{"formula": "orthorhombic-II HfO2", "case": "under biaxial strain of -1.5% in the (001) plane", "xc": "r2SCAN", "maximum first-shell bond length around hafnium [angstrom]": 2.524, "strain along the (001) plane normal [%]": 1.250}